Crystal & Space group & Case & Functional & Remark & Conduction band minimum below the vacuum level [eV] \\
\hline
Zn2STe & P3m1 & (11-20) surface, 4.0 Å film & revPBE & - & 2.57 \\
ordered AlP$_{0.6}$As$_{0.4}$ & Imm2 & (100) slab, 5.9 Å film & DFT (PBEsol) & - & 5.22 \\
caustic soda & - & ultrathin sheet & DFT (PBE) & - & 1.52 \\
W3S5Te & Cm & sheet, 2 layers & DFT (PBEsol) & doubtful & 3.51 \\